Simulation summary

With r2SCAN+U, we obtain for NiGe₂SiO₇ (P1) (remark: the magnetic order is undecided) a net magnetic moment μ of 0.00 μ_B/atom.
With r2SCAN+rVV10, we obtain for Na4CdP2 (Cc) a net magnetic moment μ of 0.00 μ_B/atom.
With r2SCAN+rVV10, we obtain for ZnInTeI (R3m) a net magnetic moment μ of 0.00 μ_B/atom.
Calculations on RbGe₃As₃ (Pnma) with DFT (r2SCAN) yield a net magnetic moment μ of 0.00 μ_B/atom.
Calculations on Au₃HfTa₃O₁₁ (R-3c) with DFT (r2SCAN) yield a net magnetic moment μ of 0.00 μ_B/atom.
With vdW-DF3-opt2, we obtain for LaTe₃ (Cmcm) a net magnetic moment μ of 0.00 μ_B/atom.
With r2SCAN+rVV10, we obtain for Li₃B₂ (R-3m) a net magnetic moment μ of 0.00 μ_B/atom.
Calculations on Sn₅As₂Te₂ (P-3m1) with r2SCAN+rVV10 yield a net magnetic moment μ of 0.00 μ_B/atom.
With DFT (r2SCAN), we obtain for Rb₅SnP₃ (Pnma) a net magnetic moment μ of 0.00 μ_B/atom.
With DFT (r2SCAN), we obtain for Ti6GaSbH2 (P4/mmm) a net magnetic moment μ of 0.00 μ_B/atom.
With DFT (r2SCAN), we obtain for NiRhO₃ (R-3) a net magnetic moment μ of 0.20 μ_B/atom.
Calculations on PbS (P4/ncc) with optB86b-vdW yield a net magnetic moment μ of 0.00 μ_B/atom.
With DFT (r2SCAN), we obtain for KLiLaTaO₅ (P4/nmm) a net magnetic moment μ of 0.00 μ_B/atom.
Calculations on TiRuSi (P-62m) with DFT-PBEsol yield a net magnetic moment μ of 0.00 μ_B/atom.
With HSE06+D3, we obtain for Mg₃AsP (R-3) a net magnetic moment μ of 0.00 μ_B/atom.
Calculations on PbSnPoTe (R3m) with r2SCAN+rVV10 yield a net magnetic moment μ of 0.00 μ_B/atom.
With hybrid DFT (HSE06), we obtain for BeS2 (P-421m) a net magnetic moment μ of 0.00 μ_B/atom.
With DFT (r2SCAN), we obtain for TiVH₃ (R3m) a net magnetic moment μ of 0.00 μ_B/atom.
Calculations on Zr2TiN (Immm) with DFT (r2SCAN) yield a net magnetic moment μ of 0.00 μ_B/atom.
With r2SCAN+rVV10, we obtain for CaHf₃S₆ (I4₁/amd) a net magnetic moment μ of 0.00 μ_B/atom.
With DFT (r2SCAN), we obtain for LaWB₄ (Cmmm) a net magnetic moment μ of 0.00 μ_B/atom.
Calculations on Al₂GeTe (P-4m2) with DFT (r2SCAN) yield a net magnetic moment μ of 0.00 μ_B/atom.
Calculations on Co3PtSi4 (R3) with DFT (r2SCAN) yield a net magnetic moment μ of 0.00 μ_B/atom.
With r2SCAN+rVV10, we obtain for RaPrCuS₃ (Pnma) (remark: 4f moments left out) a net magnetic moment μ of 0.00 μ_B/atom.